First-principles data

Ba3Rh2Zn4 in C2/m, No. 12 was studied in r2SCAN, where its mean atomic volume equals 26.0 Å3/atom.
Within r2SCAN, CrNb2Te4 in C2/m, No. 12 is found to have a 3d-projected electron count per Cr site in the occupied bands of 4.9, a chromium 3d band centre (filled states only, Fermi level at zero) of -2.10 eV, a 4d-projected electron count per Nb site in the occupied bands of 4.4, a niobium 4d band centre (filled states only, Fermi level at zero) of -2.21 eV, a 5s-projected electron count per Te site in the occupied bands of 1.7 and a tellurium 5s band centre (filled states only, Fermi level at zero) of -11.68 eV.
TiV2Cu in P4mm, No. 99 was studied in r2SCAN, where its Im ε_inter at ħω = 3 eV equals 16 and its Im ε_inter at ħω = 5 eV equals 10.
Within r2SCAN, Y2Zn3Al in Fmmm is found to have a reflectivity for light of wavelength 450 nm of 30 %, a reflectivity for light of wavelength 550 nm of 50 %, a reflectivity for light of wavelength 633 nm of 58 % and a reflectivity for light of wavelength 650 nm of 59 %.
MgZr3Zn2 in P4/mmm, No. 123 was studied in r2SCAN, where its main component Vzz of the EFG tensor at Mg equals 0.64 ×10²¹ V/m², its asymmetry parameter η of the Mg EFG tensor equals 0.00, its magnitude of the Mg quadrupole coupling constant equals 3.10 MHz, its position of the highest-frequency peak in the magnesium NQR spectrum equals 0.929 MHz, its main component Vzz of the EFG tensor at Zn equals -0.98 ×10²¹ V/m² and its asymmetry parameter η of the Zn EFG tensor equals 0.00.
KGeH2 in P1 was studied in r2SCAN, where its energy above hull (E_hull) equals 13 meV atom⁻¹, its cohesive energy equals 2.54 eV atom⁻¹ and its ρ_calc equals 2.40 g/cm3.
Within r2SCAN, YFeGa4 in P2_1/m, No. 11 is found to have a worst-axis resistivity scaling figure of merit ρ0 × λ of 47.0 ×10⁻¹⁶ Ω m².
Rb4NaPu3O12 in C2/m, No. 12 was studied in r²SCAN+U, where its 2p-projected electron count per O site in the occupied bands equals 4.6 and its O 2p-band center vs. VBM (occupied states) equals -2.60 eV.
Within r2SCAN, TiTaMnRu in F-43m, No. 216 (remark: metallic, and in good metals electrons carry most of the heat) is found to have a B/G of 2.04, a longitudinal acoustic velocity of 5.98 km/s, a shear sound velocity of 3.26 km/s, a Debye-averaged speed of sound of 3.64 km/s, a Debye temperature TD of 445 K and a minimum lattice thermal conductivity of 1.2 W m⁻¹ K⁻¹.
Within r²SCAN shifted to the HSE06 gap, Na2Zn(SeO4)2·2H2O in P-1, No. 2 is found to have a n∞ of 1.66, a clamped-ion dielectric permittivity ε(∞) of 2.76, a real part of the complex refractive index at 589 nm of 1.68, a long-wavelength refractive-index anisotropy of 0.025, a birefringence at 589 nm of 0.025 and a Vd of 55.
Within r2SCAN, TiNbCu2Si4 in P4mm, No. 99 is found to have a distance between the nearest copper and silicon atoms of 2.39 angstrom, a first-neighbor distance r(Si–Si) of 2.52 angstrom, a distance between the nearest titanium and silicon atoms of 2.61 angstrom and a distance between the nearest niobium and silicon atoms of 2.65 angstrom.
C32H30N2O8 in P1, No. 1 was studied in r²SCAN+rVV10, where its hole mass mh at 10 degrees from [1−10] equals 11 mₑ and its hole mass mh at 17 degrees from [110] equals 26 mₑ.